First-principles data

crystal  case  theory  remark  ¹¹⁵In C_Q [MHz]
low-density a-InGaZnO4 model with ρ = 4.75 g·cm⁻³  In atom (bonded to 5 O; 3.66 Å from the defect) at an O vacancy holding one H (charge -1; as H on metal; the missing O was bonded to 2 In and 1 Zn; nearest metals Zn at 1.8 Å, In at 2.3 Å, In at 2.3 Å, Ga at 3.2 Å and Ga at 3.7 Å)  LAK on r2SCAN geometries  such values missed their lab check, which had only other elements; a learned potential made the glass; metals trap two of the electrons, and in HSE06 such forms are almost never as stable as charge +1  -159